First-principles data

Ru3ZrRa4O12 in R-3m, no. 166 by r2SCAN -> heat of formation -2.4 eV atom⁻¹